Simulation summary

crystal & space group & functional & magnetization M [μB/atom] \\
\hline
Sr6MgCu & Amm2 & r2SCAN meta-GGA & 0.0 \\
Sr$_{3}$Fe$_{2}$TcO$_{9}$ & C2/m, #12 & r²SCAN+U & 0.3 \\
AlNpF6 & Fm-3m & r²SCAN+U & 0.5 \\
Hf2ZrCo4Si4 & Immm & r2SCAN meta-GGA & 0.2 \\